First-principles data

Crystal & Space group & Functional & Refractive index at long wavelengths & Electronic permittivity & Refractive index at 589 nm & Birefringence at long wavelengths & Birefringence at 589 nm & Abbe number \\
\hline
RbK₂VO₄ & I4̄2m & r2SCAN shifted to the HSE06 gap & 1.70 & 2.89 & 1.73 & 0.010 & 0.011 & 33 \\